Crystal & Symmetry & System & Theory & HSE06 donor ionization energy [eV] & Defect acceptor charge transition level (CTL) relative to E_V from the HSE06 hybrid functional [eV] & Deepest defect energy level above the VBM or below the CBM, whichever is closer (DFT-HSE06) [eV] \\
\hline
MgZn₇Se₈ & F-43m & C substituting for Zn (CZn) & the study of a defect in HSE06 (with r²SCAN's lattice and size correction) & 0.76 & 1.91 & 0.76 \\